DFT results

Q: What does AFQMC give for monoclinic CaC2-II?
A: The E_coh per atom is 5.785 eV atom⁻¹.

Q: What does AFQMC give for tetragonal CaCdO2 in P4/mmm?
A: The E_coh per atom is 4.371 eV atom⁻¹.

Task: estimate the AFQMC result for BiSCl in P3m1.
Answer: E_coh per atom 3.041 eV atom⁻¹

Q: What does AFQMC give for Na2MgZnAs2 in P-4m2?
A: The E_coh per atom is 2.362 eV atom⁻¹.

Q: What does AFQMC give for tetragonal antiperovskite Li2HOCl?
A: The E_coh per atom is 3.807 eV atom⁻¹.

Task: estimate the AFQMC result for rhombohedral BaSrPBr in R3m.
Answer: E_coh per atom 3.908 eV atom⁻¹

Q: What does AFQMC give for rhombohedral AuCN in R3m?
A: The E_coh per atom is 4.865 eV atom⁻¹.

Q: What does AFQMC give for tetragonal KHCl2 in I4/mcm?
A: The E_coh per atom is 2.923 eV atom⁻¹.